1. BaPtZn2Ga in I4mm, tetragonal: DFT-HSE06 volume 22.0 Å³ per atom
2. Co2Al2PbSi in Imma, orthorhombic: DFT-r2SCAN ΔEf -0.09 eV/atom
3. CsLiGeF6 in P312, trigonal, (0001)-plane biaxial strain: +3%, cell clamped out of plane: DFT-PBEsol E(ε) − E(0) 5.272 meV per atom, ⟨σ∥⟩ (tension positive) 1.554 GPa
4. AuNi5 in Cmmm, orthorhombic: DFT-PBEsol density of states N(E) averaged over approximately EF ± 0.4 eV 1.510 states/eV per atom, degree of spin polarisation around EF -61.76 %, largest single-site spin moment (m_max) 0.604 μ_B
5. Li3As in Pm-3n, cubic, in the Li3P lattice: DFT-PBEsol (remark: doubtful) static dielectric constant κ 15.2
6. Ge5Si3 in Cm, monoclinic: DFT-HSE06 cell length a 13.09 Å, b lattice parameter 3.949 Å, unit cell dimension c 6.838 Å, calculated density 4.267 g/cm³, avg. NN distance rNN 2.408 Å, cell angle beta (conventional cell) 100.0 degrees
7. Fe3Ge in Fm-3m, +3% biaxial strain in the (110) plane: DFT-r2SCAN min. optical phonon freq. at Γ (imag. as negative) 160.9 cm⁻¹
8. A15 V3Ga in Pm-3n, cubic, ε_biax = -1.5% in the (001) plane: PET-MAD-S 1.6 (machine-learned potential) min. optical phonon freq. at Γ (imag. as negative) 104.6 cm⁻¹
9. Y2SH4 in R-3m, rhombohedral: r²SCAN+D3(BJ) volume 11.7 Å³ per atom
10. In2Al3GaP6 in P1, triclinic: DFT-r2SCAN CBM effective mass 0.35 mₑ
11. NaGaIn2F6 in R-3m, rhombohedral: r²SCAN+SOC CBM effective mass 0.47 mₑ
12. InGa5ScSb7 in R3m: DFT-r2SCAN (remark: without LO-TO splitting) highest Γ-point phonon frequency 255 cm⁻¹
13. HfNiCuIn in F-43m: BLYP ΔEf -0.20 eV/atom
14. Y5SbAs4 in Immm, orthorhombic, in the Sc5SbAs4 lattice: DFT-r2SCAN avg. NN distance rNN 2.748 Å, mean distance between the yttrium site and the 6 closest atoms 2.781 Å
15. Mg4Co in I4/m, tetragonal: DFT-r2SCAN cell length a 7.674 Å, unit cell dimension c 3.117 Å, calculated density 2.825 g/cm³, avg. NN distance rNN 2.625 Å
16. Zr2CN4 in P-3m1, trigonal: GW (G0W0 from r²SCAN) calculated direct band gap 3.309 eV